{"formula": "Sr3EuRhO6", "sg": "R-3c", "xc": "GGA-PBEsol", "f-electron excitation energy to the unoccupied bands in the Hubbard-I approximation [eV]": 7.3}